crystal; space group; case; theory; remark; result
m-HfO2; -; Mo interstitial, total spin moment of 1 μB in the +5 charge state and 2 μB in the +4 charge state; DFT (r2SCAN); "the spin is unsure; an unsure charge correction; such energies were too low in their lab check"; vertical emission energy for radiative electron capture at charge state +5 2.99 eV
4H-SiC; P63mc; interstitial Mo, net spin 2 μB at charge +2 and 1 μB at charge +1; DFT (r2SCAN); "the spin is unsure; such energies were too low in their lab check"; "vertical emission energy for radiative electron capture at charge state +2 1.81 eV; E_opt (vertical), electron photoionization to the conduction band from charge +1 2.36 eV; vertical photoluminescence energy for hole capture at charge +1 0.25 eV; vertical absorption energy for exciting a valence band electron to the defect at charge +2 0.80 eV"
wurtzite GaN; -; Co atom occupying a Ga lattice site, total spin moment of 5 μB in the +1 charge state and 4 μB in the 0 charge state; HISS; such values missed their lab check; "vertical emission energy for radiative electron capture at charge state +1 3.58 eV; vertical absorption energy for exciting a valence band electron to the defect at charge +1 0.48 eV"
beta-Si3N4; P63/m; Sc on Si's site, net spin 1 μB at charge 0 and 0 μB at charge -1; HISS; such values missed their lab check; "vertical emission energy for radiative electron capture at charge state 0 4.62 eV; E_opt (vertical), electron photoionization to the conduction band from charge -1 6.49 eV; vertical photoluminescence energy for hole capture at charge -1 0.14 eV; vertical absorption energy for exciting a valence band electron to the defect at charge 0 2.01 eV"
diamond cubic Si; -; Cd interstitial, total spin moment of 0 μB in the +2 charge state and 1 μB in the +1 charge state; DFT (r2SCAN); "one charge is never the lowest (negative U); such energies were too low in their lab check"; "vertical emission energy for radiative electron capture at charge state +2 0.48 eV; E_opt (vertical), electron photoionization to the conduction band from charge +1 0.50 eV; vertical photoluminescence energy for hole capture at charge +1 0.27 eV; vertical absorption energy for exciting a valence band electron to the defect at charge +2 0.29 eV"